{"formula": "LaCu2In", "sg": "Fm-3m", "case": "(110) surface, 7.2 Å film", "xc": "PBE+D4", "electron work function [eV]": 3.14}
{"formula": "Ca2PtZn", "sg": "No. 38", "xc": "PET-OMat-S (machine-learned potential)", "compression modulus [GPa]": 44}
{"formula": "AuCuSn2", "sg": "No. 164", "case": "(11-20)-oriented surface, 6.5 Å film", "xc": "PBEsol", "electron work function [eV]": 4.43}
{"formula": "Ni6CuIn5", "sg": "No. 25", "xc": "PET-OMat-S (machine-learned potential)", "heat of formation [eV/atom]": -0.13}